Calculated properties

tetragonal Cs3Au2Br (101) in P4/mmm, 8.0 Å thick / HSE06 / computed minimum vertical band gap: 1.806 eV
rock-salt SrS in Fm-3m, (110) surface, 10.6 Å film / HISS / computed minimum vertical band gap: 3.243 eV; vs measured: bulk SrS (NaCl structure, Fm-3m): smallest direct gap 4.83 eV (2 K, at X)
rhombohedral CuBiS2 in R-3m / HSEsol / computed minimum vertical band gap: 2.308 eV; vs measured: CuBiS2 (Pnma): band gap 1.65 eV
hexagonal BaCuSb (11-20) in P63/mmc, 4.5 Å thick / PBEsol / computed minimum vertical band gap: 0.962 eV
orthorhombic Sc2Te3 (010) in Immm, 11.5 Å thick / PBEsol / computed minimum vertical band gap: 0.406 eV
triclinic ZrSe2Br2 in P-1 / SCAN+rVV10 / computed minimum vertical band gap: 1.590 eV
hexagonal CdO (0001) in P63/m, 7.4 Å thick / HSE06 / computed minimum vertical band gap: 2.389 eV; vs measured: bulk CdO (Fm-3m): smallest direct gap 2.2 eV
tetragonal RbNaO in P4/nmm / WC / computed minimum vertical band gap: 2.264 eV
monoclinic ordered HfS1.2Se0.8 in C2/m, freestanding sheet, thickness of 2 layers / HSE06+D3(BJ) / computed minimum vertical band gap: 1.733 eV / directionally averaged hole effective mass (harmonic mean): 0.231 m₀
BaNiO2 in Cmcm / GAM / computed minimum vertical band gap: 0.358 eV
orthorhombic CaPb2Te3 (010) in Immm, 12.8 Å thick / HSE06 / computed minimum vertical band gap: 1.857 eV
monoclinic ordered Ga1.5Al0.5NAs (010) in Cm, 7.1 Å thick / HISS+SOC / computed minimum vertical band gap: 1.819 eV
PtS2Cl2 in C2/m, sheet, 4 layers / HISS / computed minimum vertical band gap: 1.793 eV
Na6OTe2 in P-3m1, (10-10) surface, 11.8 Å film / r²SCAN+D4 / computed minimum vertical band gap: 1.885 eV
orthorhombic ordered K0.2Na0.8I (100) in Immm, 4.6 Å thick / HSE06 / computed minimum vertical band gap: 4.463 eV
orthorhombic Hg3STe2 (100) in Imm2, 4.5 Å thick / r²SCAN / computed minimum vertical band gap: 1.575 eV
trigonal ordered Ga0.75Al0.25As (11-20) in P3m1, 8.0 Å thick / PBEsol / computed minimum vertical band gap: 1.599 eV; vs measured: Ga0.75Al0.25As (alloy, F-43m): band gap 1.81 eV (film, 300 K, direct, reflectivity)
monoclinic Rb2TiBr4I2 (010) in C2/m, 15.0 Å thick / N12-SX / computed minimum vertical band gap: 2.393 eV
tetragonal ordered HgS0.5Se0.5 (110) in I-42d, 8.5 Å thick / HISS / computed minimum vertical band gap: 1.680 eV
half-Heusler TaIrGe / HSE06 / computed minimum vertical band gap: 2.499 eV
orthorhombic ordered SnSe1.5Te0.5 in Pmn21 / HSE06+D3(BJ) / computed minimum vertical band gap: 0.253 eV
tetragonal KAgSe in P4/nmm / HSE06 / computed minimum vertical band gap: 1.368 eV
monoclinic ordered Sn0.5Ge0.5Se2 in C2/c, freestanding sheet, thickness of 2 layers / HSE06+D3 / computed minimum vertical band gap: 1.080 eV
triclinic WReS4 in P-1, freestanding sheet, 1L / r²SCAN / computed minimum vertical band gap: 0.375 eV